monoclinic VFe$_2$Se$_3$ (space group P2$_1$/m) | r²SCAN+rVV10 | maximum local moment m$_{max}$ 3.05 μ_B | net magnetization 0.00 T
TiSe (space group P63/mmc) | r²SCAN | maximum local moment m$_{max}$ 1.02 μ_B | net magnetization 0.00 T | abs((N_↑ − N_↓)/(N_↑ + N_↓)) at E$_F$ 0.00 % | E(lowest non-FM order) − E(FM) -47 meV per magnetic atom
monoclinic NiPbLi$_2$O$_4$ (space group P2/c) | r²SCAN+U | maximum local moment m$_{max}$ 1.69 μ_B | net magnetization 0.00 T | E(lowest non-FM order) − E(FM) -1 meV per magnetic atom
orthorhombic Cu$_2$La$_2$O$_5$ (space group Pnma) | r²SCAN+U | maximum local moment m$_{max}$ 0.63 μ_B | net magnetization 0.00 T | E(lowest non-FM order) − E(FM) -31 meV per magnetic atom
trigonal Co$_2$Mn (space group P$\bar{3}$m1) | r²SCAN | maximum local moment m$_{max}$ 3.41 μ_B | net magnetization 2.36 T | abs((N_↑ − N_↓)/(N_↑ + N_↓)) at E$_F$ 50 % | E(lowest non-FM order) − E(FM) 81 meV per magnetic atom
cubic SnRuSc$_2$ (space group Fm$\bar{3}$m) | r²SCAN | maximum local moment m$_{max}$ 0.65 μ_B | net magnetization 0.00 T | abs((N_↑ − N_↓)/(N_↑ + N_↓)) at E$_F$ 0.00 % | E(lowest non-FM order) − E(FM) -9.1 meV per magnetic atom
B20 manganese monosilicide | PBEsol | maximum local moment m$_{max}$ 0.91 μ_B | net magnetization 0.48 T | abs((N_↑ − N_↓)/(N_↑ + N_↓)) at E$_F$ 32 % | E(lowest non-FM order) − E(FM) 20 meV per magnetic atom; vs experiment: ordered moment 0.4 μB (cubic B20, for Mn, helimagnetic ordered state), saturation magnetisation 0.188 T (field-induced saturation, low temperature)
rhombohedral Hf$_2$AlMn$_2$N$_5$ (space group R3m) | r²SCAN | maximum local moment m$_{max}$ 3.69 μ_B | net magnetization 0.00 T | E(lowest non-FM order) − E(FM) -336 meV per magnetic atom
monoclinic TiCu$_2$AcGd$_2$LaO$_{10}$ (space group P2$_1$) | r²SCAN+U | maximum local moment m$_{max}$ 6.84 μ_B | net magnetization 0.00 T | E(lowest non-FM order) − E(FM) -80.8 meV per magnetic atom
orthorhombic Co$_2$VTaSi$_2$ (space group Pmn2$_1$) | r²SCAN (remark: the magnetic order is undecided) | maximum local moment m$_{max}$ 0.41 μ_B | net magnetization 0.00 T | abs((N_↑ − N_↓)/(N_↑ + N_↓)) at E$_F$ 0.00 % | E(lowest non-FM order) − E(FM) -1 meV per magnetic atom
monoclinic NbCo$_2$Bi$_3$O$_9$ (space group Pc) | r²SCAN+U | maximum local moment m$_{max}$ 2.60 μ_B | net magnetization 0.00 T | E(lowest non-FM order) − E(FM) -25.5 meV per magnetic atom
Sr2CuTaO6 (space group C2/m) | r²SCAN+U | maximum local moment m$_{max}$ 1.03 μ_B | net magnetization 0.00 T | E(lowest non-FM order) − E(FM) -86 meV per magnetic atom